Calculated properties

formula & space group & method & mean Bader charge on palladium atoms [e] & mean Bader charge on zirconium atoms [e] & mean Bader charge on fluorine atoms [e] \\
\hline
ZrPdF$_6$ & Fm$\bar{3}$m & r2SCAN & 1.44 & 2.90 & -0.72 \\